Calculated properties

Within PBEsol ΔSCF on r2SCAN+rVV10 geometries, a C atom (in C6H16N, which has no bond to the surface; bonded to 3 H and C; one of 3 alike) of reacted NEt3 (turned into C6H16N (with H from the slab, with no bond to the surface)) on a-SiO$_{2}$ functionalized with OH at 4.1 groups/nm² (adsorbate coverage of 0.69 per nm²) (remark: its lab check passed, but had no case like this; one small patch, and a learned potential made the glass; the surface is metastable, as it has a lower form; other products may be lower) is found to have a C 1s binding energy (referenced to the vacuum level of the adsorbate-free surface, calibrated to one measured line) of 290.82 eV.